DFT results

aqueous [Au(C2H3N3)(OH)(H2O)2]²⁺, square planar, singlet, ligand bound by 1 ring N, protonated at ring N; ligand, in any protonation state: 1,2,4-triazole / B3LYP-D4/C-PCM with 12 explicit outer waters / mean bond length from Au to the ligand's ring N 2.009 Å / mean bond length from Au to hydroxide 1.956 Å / mean bond length from Au to water 2.029 Å / number of hydrogen bonds donated to the outer waters 6 / number of hydrogen bonds accepted from the outer waters 2
[Au(C$_{3}$H$_{4}$N$_{2}$)(OH)(H$_{2}$O)$_{2}$]²⁺(aq), square planar, singlet, ligand bound by 1 ring N, protonated at ring N; ligand, in any protonation state: pyrazole / B3LYP-D4/C-PCM with 12 explicit outer waters / mean bond length from Au to the ligand's ring N 2.001 Å / mean bond length from Au to hydroxide 1.951 Å / mean bond length from Au to water 2.030 Å / number of hydrogen bonds donated to the outer waters 6 / number of hydrogen bonds accepted from the outer waters 1